Computed values

rev-vdW-DF2 gives ordered Sn₀.₆₂₅Ge₀.₃₇₅O (P4mm) (+0.75% biaxial strain in the (001) plane) an average volume per atom of 16.7 Å³ per atom.
r²SCAN predicts that CdMg₃S₂Te₂ (R3m) has an average volume per atom of 28.2 Å³ per atom.
PBEsol predicts that K₂CuAuCl₆ (I4/mmm) (+1% biaxial strain in the (001) plane) has an average volume per atom of 25.4 Å³ per atom.
vdW-DF-C09 predicts that Ag3NbS2Se2 (Cmm2) has an average volume per atom of 27.3 Å³ per atom.